DFT results

Q: What does DFT (PBEsol) give for SrMg5 (space group P6/mmm) (remark: without LO-TO splitting)?
A: The top zone-centre optical mode is 285 cm⁻¹.

Q: What does PET-OMat-S (machine-learned potential) give for SrAl2Te4 (space group Cccm, no. 66)?
A: The formation energy per atom is -0.86 eV/atom.

Task: estimate the HSE06 hybrid DFT result for half-Heusler TiCoAs (space group F-43m, no. 216).
Answer: theoretical E_gap 1.75 eV

Task: estimate the PET-OMat-S (machine-learned potential) result for ZrTaMo2Ge2 (space group P4mm, no. 99) (remark: doubtful: the cell is unstable against strain in DFT).
Answer: elastic constant C11 202.1 GPa, elastic constant C12 228.5 GPa, elastic constant C13 102.2 GPa, elastic constant C33 343.3 GPa and elastic constant C44 69.09 GPa

Q: What does r2SCAN meta-GGA give for Fe2GaB2 (space group Cmmm, no. 65) (remark: without LO-TO splitting)?
A: The top zone-centre optical mode is 919 cm⁻¹.

Q: What does MACE-MPA-0 (machine-learned potential) give for TiW6 (space group R-3m, no. 166)?
A: The incompressibility is 324 GPa.

Q: What does DFT (PBEsol) give for Cu3Ni (space group I4/mmm) (on the lattice of Cu3Al)?
A: The (ρλ)_avg over directions is 8.332 10⁻¹⁶ Ω m², the ab-plane ρ × λ is 8.607 10⁻¹⁶ Ω m² and the bulk resistivity × MFP, c direction is 7.831 10⁻¹⁶ Ω m².

Task: estimate the PET-OMat-S (machine-learned potential) result for zinc-blende SiGe (space group F-43m, no. 216) (uniaxial strain ε = +1.5% along [110]).
Answer: ΔE vs. the undeformed cell 1.856 meV/atom and uniaxial stress σ (positive in tension) 1.886 GPa

Task: estimate the r2SCANh result for EuOH (space group R-3m, no. 166) ((0001) plane strained biaxially by -4.5%).
Answer: largest local magnetic moment (spin contribution) 5.995 μB, ΔE vs. the undeformed cell 47.16 meV/atom and ⟨σ_∥⟩ (tension positive) -13.29 GPa

Task: estimate the MS-PBEl result for antiperovskite Ca3AuN (uniaxial strain ∥ [001]: +2.4%, transverse dimensions constant).
Answer: density of states within about 0.2 eV of the Fermi energy 0.546 states/eV per atom, ΔE vs. the undeformed cell 4.021 meV/atom and uniaxial stress σ (positive in tension) 2.332 GPa

Q: What does r2SCAN meta-GGA give for VCrPt4 (space group Pmmm, no. 47) (uniaxial strain ε = -3% along [010]) (remark: doubtful)?
A: The lattice constant a is 2.791 Å, the lattice parameter b is 3.657 Å, the unit-cell parameter c is 8.552 Å, the ρ is 16.81 g/cm^3, the average nearest-neighbor distance ⟨d_NN⟩ is 2.670 Å and the d_min(Pt–first shell) is 2.665 Å.

Q: What does DFT (PBEsol) give for Na3Ba2CaP2As (space group Amm2, no. 38) (at the lattice parameters of Na3Ba2CaP2Sb)?
A: The frequency of the lowest Γ-point optical mode (negative values denote imaginary frequencies) is 61.84 cm⁻¹.